We ran PBE+D3(BJ) on H4MgCdO4 (C2/m, no. 12) and found that its average distance from Cd to its 6 nearest neighbors is 2.316 Å and its average distance from Mg to its 6 nearest neighbors is 2.126 Å.
We ran GGA-PBEsol on Cd2V2O7 (C2/m) and found that its average distance from Cd to its 6 nearest neighbors is 2.296 Å.
We ran GGA-PBEsol on Mg2CdO3 (P21/m) and found that its average distance from Cd to its 6 nearest neighbors is 2.307 Å.
We ran GGA-PBEsol on CdGeZn2Sn2O8 (C2/m, no. 12) and found that its average distance from Cd to its 6 nearest neighbors is 2.282 Å and its average distance from Ge to its 6 nearest neighbors is 2.245 Å.
We ran GGA-PBE on Cd3HgSb4S8Cl4 (Pm) and found that its average distance from Cd to its 6 nearest neighbors is 2.737 Å and its average distance from Hg to its 6 nearest neighbors is 2.829 Å.
We ran GGA-PBE on CdZnO2 (Pm, no. 6) and found that its average distance from Cd to its 6 nearest neighbors is 2.364 Å.